Computed values

Q: What does optB88-vdW//rev-vdW-DF2 give for Ir(CH3C(CH2)CH3)F5 adsorbed on Al/Ir-terminated IrAl(110) (remark: the same calculation in rev-vdW-DF2 missed its lab check)?
A: The formation energy taking Ir(s), CH4(g), HF(g) and H2(g) as the reference states is 2.55 eV.

Q: What does r²SCAN+rVV10 give for monoclinic (P21/c) ZrO2 with Ga on 6.25% of the cation sites and compensating vacancies on 1.56% of the O sites (clamped to the polar phase's (001) plane at -1% biaxial strain, in its own lowest orientation, one quasi-random Zr30Ga2O63 cell)?
A: The effective CN of Ga is 5.2, the mean bond length around Ga is 1.988 Å, the effective CN of Zr is 6.6, the mean bond length around Zr is 2.127 Å, the effective CN of O is 3.3 and the mean bond length around O is 2.120 Å.

Task: estimate the rev-vdW-DF2 result for Cl/t-WSi2(112) adlayer system with atomic Cl on the Si termination (1.24 nm² cell) (remark: the surface itself rearranges; lies above a mixture of thinner and denser layers in rev-vdW-DF2; may be far too high, as forms that rebuild the surface were set aside).
Answer: Φ(θ = 11.3 nm⁻²) 5.64 eV and Bader net charge per adsorbed species (mean) at 11.3/nm² -0.68 e

Task: estimate the r²SCAN result for an O interstitial in monoclinic HfO2 (P21/c) (charge 0, at a 3-fold site of O, C1 symmetry, atom: the defect's O, with 1 O and 3 Hf as neighbours).
Answer: largest wavenumber from the one-atom partial Hessian (rest of the lattice frozen) 678 cm-1, Einstein wavenumber along the intermediate principal axis (all other atoms fixed) 419 cm-1 and Einstein-oscillator wavenumber ν̃_E for one atom vibrating along its axis of smallest force constant in an otherwise rigid lattice 285 cm-1

Q: What does r²SCAN give for an Au atom dissolved interstitially in amorphous Ti42C17N41 (relaxed from the largest voids, mean over sites) (remark: a learned potential made the glass)?
A: The Au Bader charge at the local minimum is -0.24 e, the Bader atomic volume of Au in the relaxed resting position is 22.2 Å3, the Au magnetic moment at the energy minimum is 0.0 Bohr magnetons and the nearest-neighbor distance of Au in the relaxed structure is 2.21 Å.

Q: What does ωB97X-D3(BJ) give for gaseous InH2⁻ (singlet, anion of: indium dihydride)?
A: The harmonic wavenumber of normal mode 1 of 3 in order of increasing frequency is 694 cm-1, the harmonic wavenumber of normal mode 2 of 3 in order of increasing frequency is 1272 cm-1 and the harmonic wavenumber of normal mode 3 of 3 in order of increasing frequency is 1276 cm-1.

Task: estimate the optB88-vdW//rev-vdW-DF2 result for CH3C(ads) on Cu(111) (0.9 nm² cell) (remark: at best metastable in rev-vdW-DF2).
Answer: adlayer formation energy per adsorbate at 10.0/nm², with gaseous CH4 and H2 as reference states 3.28 eV and adlayer formation energy per adsorbate at 11.1/nm², with gaseous CH4 and H2 as reference states 3.57 eV

Q: What does HSE06 + Boltzmann transport with a constant mean free path give for LaCuGe2 (Cmcm) (r2SCAN structure, axes c < a < b) (remark: not checked against measurements)?
A: The transverse orbital magnetoresistance ratio averaged over three axes for field times mean free path of 100 T nm is 4.5 %, the transverse orbital magnetoresistance ratio averaged over three axes for field times mean free path of 1000 T nm is 110 %, the orbital contribution to the longitudinal magnetoresistance at Bλ = 100 T nm, averaged over x, y and z is 2.8 % and the orbital contribution to the longitudinal magnetoresistance at Bλ = 1000 T nm, averaged over x, y and z is 44 %.